Calculated properties

crystal; symmetry; system; method; theoretical smallest direct gap [eV]
SnGeS2Se2; Pm; sheet, 1 layer; r²SCAN; 0.680
Al2GaAs3; No. 44; -; HSE06@PBE; 1.890